Simulation summary

mawsonite SnFe₂Cu₆S₈ (110), top layer half a plane of Cu, then 2 S, from the bulk band edges by r²SCAN => ionization potential 5.4 eV
ZnTm₂S₄ (001) (space group #62), top layer Zn, then half a plane of S, S and 4 Tm, from the bulk band edges by HSE (remark: 4f levels left out) => ionization potential 6.7 eV
Sb2AsSe2 (space group C2/m), (100) surface, ending in Se over Sb and As, from the bulk band edges by r2SCAN+rVV10 => ionization potential 4.9 eV
CuAu-ordered Ga₂SbAs (100) (space group #115), top layer GaAs, then GaSb, from the bulk band edges by r2SCAN+rVV10 => ionization potential 4.7 eV
Sr4RhO6 (space group R-3c), (02-21) surface, ending in O (out of Sr2O2) over Sr2Rh, from the bulk band edges by HSE => ionization potential 4.3 eV
YbHCl (103) (space group #129), top layer YbCl, then H, from the bulk band edges by r²SCAN => ionization potential 2.6 eV
InGeS₃ (201̄) (space group #12), top layer S, then InS, from the bulk band edges by r2SCAN+rVV10 => ionization potential 5.7 eV
barium tungsten oxide-II (100), top layer O, then O, O, O and Ba₂W₂, from the bulk band edges by HSE => ionization potential 7.9 eV
orthorhombic cadmium diphosphide (010), top layer P, then Cd, from the bulk band edges by HSE => ionization potential 5.4 eV
Ba4Sn3O10 (space group Cmce), (001) surface, ending in half a plane of O over O, from the bulk band edges by r²SCAN => ionization potential 6.4 eV
Zn₇MgO₈ (001) (space group #8), top layer Zn₂O₂, then MgZnO₂, from the bulk band edges by r²SCAN => ionization potential 6.3 eV
MgO₂ (magnesium dioxide) (space group #205), (110) slab, top layer O, then Mg₂O₂, from the bulk band edges by HSE => ionization potential 7.2 eV
CaP2O6 (space group P21/c), (011) surface, ending in O over O (out of CaO), Ca, Ca (out of CaO), PO3, 2 O, P and 3 O, from the bulk band edges by HSE => ionization potential 8.8 eV
Hf3SiO8 (space group I-42m), (112) surface, ending in O over O and 2 O, from the bulk band edges by r²SCAN => ionization potential 7.5 eV
ZnBe3Se4 (space group P-43m), (100) surface, ending in half a plane of Be over 2 Se, from the bulk band edges by r²SCAN => ionization potential 5.8 eV
Zr₃SiO₈ (112) (space group #121), top layer 3 O, then O and Zr₃Si, from the bulk band edges by HSE => ionization potential 9.2 eV
Ga₂Ag₂Te₃Se (111̄) (space group #5), top layer AgTe, then GaTe, from the bulk band edges by r2SCAN+rVV10 => ionization potential 5.2 eV
IrMn₂Ba₃O₉ (101̄1) (space group #166), top layer Ba, then O, from the bulk band edges by HSE => ionization potential 4.5 eV
SrCr2O4 (space group Pmmn), (011) surface, ending in half a plane of O over Sr, from the bulk band edges by r2SCAN+U => ionization potential 4.6 eV
chalcopyrite silver aluminum diselenide (101) (space group #122), top layer Se, then Al, from the bulk band edges by r²SCAN => ionization potential 6.1 eV
Ba6SnNb4O18 (space group R-3m), (0001) surface, ending in Ba over 3 O, from the bulk band edges by HSE => ionization potential 5.9 eV
ZrCu₃Cs₂F₁₂ (0001) (space group #166), top layer Cs, then 3 F, from the bulk band edges by r²SCAN => ionization potential 6.1 eV
GaCu₂BSe₄ (110) (space group #82), top layer Se, then CuGa, from the bulk band edges by HSE => ionization potential 5.6 eV
HfMgN₂ (101̄4) (space group #166), top layer HfMgN2, then HfMgN2, from the bulk band edges by HSE => ionization potential 4.7 eV